Calculated properties

We ran HSE06 on r2SCAN geometries on an O atom (bonded to 2 In and 1 Ga; to 1 In and 2 Ga without the defect; 1.87 Å from the defect) at an O vacancy (charge +2; the missing O was bonded to 3 In and 1 Ga; nearest metals In at 2.2 Å, Ga at 2.2 Å, In at 2.4 Å, In at 2.9 Å and Zn at 3.5 Å) in InGaZnO4 (amorphous) (remark: such values missed their lab check; a learned potential made the glass) and found that its ¹⁷O QCC (C_Q) is 4.71 MHz.